Calculated properties

* WB2P4 (space group P6_3mc, No. 186): HSE06 with spin-orbit coupling computed band gap 0.00 eV
* Cu5In2Al3O10 (space group P-1): DD-r²SCANH with spin-orbit coupling computed band gap 3.15 eV
* LaN2 (space group I4/mmm), no spin: PBE computed band gap 0.00 eV
* CsCu3O2 (space group P21/m): HSE06 computed band gap 2.23 eV
* AcN (space group Fm-3m, No. 225): HSE06 computed band gap 0.51 eV
* CuAlTe2 (space group Pmc2_1, No. 26): HSE06 computed band gap 1.75 eV [measured: CuAlTe2 (chalcopyrite, I-42d): band gap = 2.06 eV (300 K)]
* Sr2AlAsO6 (space group Fm-3m, No. 225): evGW0 computed band gap 4.58 eV
* CsLi3Pt6 (space group P-62m): r2SCAN computed band gap 0.00 eV
* Nb6Mo3O18(SeO3)4(SeO4)2 (space group Cm, No. 8): HSE06+D3 computed band gap 4.11 eV
* BaBe2O3 (space group R3, No. 146): HSE06 computed band gap 4.88 eV
* π-TmBO3: r2SCAN (remark: 4f levels left out) computed band gap 6.36 eV
* Mn4Ni5Sb4 (space group P-4m2, No. 115): r2SCAN computed band gap 0.00 eV
* Rh3In5Sn2 (space group Fmmm, No. 69): r2SCAN computed band gap 0.00 eV
* Cu2IBr (space group P4/nmm): HSE06+D3 computed band gap 2.52 eV
* SrAs4 (space group P41212): r2SCAN computed band gap 1.16 eV
* CsInZr2O6 (space group Immm, No. 71): HSE06 computed band gap 5.39 eV